Simulation summary

| Crystal | Space group | Method | Magnetic moment per atom [Bohr magnetons per atom] |
|---|---|---|---|
| NbW | Cmmm | r2SCAN | 0.00 |
| Sr6Y2Al4O15 | C2 | r²SCAN+rVV10 | 0.00 |